formula & symmetry & system & method & remark & result \\
\hline
YHAt$_{2}$ & P6$_{3}$/mmc, No. 194 & - & rVV10 & - & effective mass of electrons 0.61 mₑ \\
AgRu$_{2}$Mo & P4/mmm, No. 123 & - & HSE06 hybrid DFT & doubtful: it includes the strain energy of another functional's geometry & ΔH$_{f}$ 0.40 eV/atom \\
MgTi & P4/nmm, No. 129 & - & optB88-vdW & doubtful & mean Fermi velocity ⟨v$_{F}$⟩ 2.969 10⁵ m/s \\
AlGa$_{3}$P$_{2}$As$_{2}$ & Fmm2, No. 42 & - & HSE06 hybrid DFT & - & ΔH$_{f}$ -0.53 eV/atom \\
AuCo$_{2}$MnN & P4/mmm, No. 123 & - & DFT (PBEsol) & - & computed band gap E$_{g}$ 0.00 eV \\
Ba2Mg2SeS3 & Pmm2 & -1% uniaxial strain along [001] & r2SCAN meta-GGA & - & average volume per atom 26.1 Å3/atom \\
In$_{6}$N$_{3}$S$_{2}$O & C2/m, No. 12 & - & DFT-LDA & - & DOS near E$_{F}$ (about ±0.4 eV) 0.251 states/eV per atom \\
Si$_{3}$GeSn$_{2}$ & P3m1, No. 156 & - & MACE-MPA-0 (machine-learned potential) & - & polycrystalline shear modulus in the Voigt-Reuss-Hill approximation 26.45 GPa; polycrystalline Young's modulus (Hill) 70.16 GPa; elastic tensor component C$_{11}$ 104.7 GPa; elastic tensor component C$_{12}$ 48.99 GPa; elastic tensor component C$_{13}$ 46.20 GPa; elastic tensor component C$_{33}$ 114.7 GPa \\
GaLi$_{2}$BO$_{4}$ & I-4, No. 82 & - & DFT (PBEsol) & doubtful & hole conductivity effective mass (directional harmonic mean) 2.455 mₑ \\
Li$_{3}$Te$_{2}$ & P-3m1, No. 164 & - & r²SCAN+D4 & - & average volume per atom 23.4 Å3/atom \\
Sc2AgGa3 & P3m1 & on the lattice of Sc2CuGa3 & r2SCAN meta-GGA & - & DOS near E$_{F}$ (about ±0.2 eV) 0.249 states/eV per atom \\
La$_{2}$MgCa & Fm-3m, No. 225 & - & r²SCAN+SOC & - & average volume per atom 35.0 Å3/atom \\
BiHgBaH & P4/nmm, No. 129 & - & DFT (PBEsol) & - & crystallographic density D$_{x}$ 9.207 g/cm³; average distance from each atom to its closest neighbor 2.873 Å; unit-cell edge length a 4.835 Å; unit-cell edge length c 8.455 Å; average of the 4 shortest interatomic distances from the Bi site 3.014 Å \\
BaAsO$_{3}$ & R3m, No. 160 & - & HSE06 hybrid DFT & without LO-TO splitting & maximum zone-center phonon frequency (no LO-TO splitting) 845 1/cm \\
AuCaO$_{2}$ & C2/m, No. 12 & on the lattice of SrAuO2 & r²SCAN+D3(BJ)-ATM & - & computed minimum direct band gap 1.981 eV \\
Ga$_{3}$B$_{2}$P$_{3}$Sb$_{2}$ & R3m, No. 160 & +0.5% biaxial strain in the (0001) plane & HSE06 hybrid DFT & - & average volume per atom 19.7 Å3/atom \\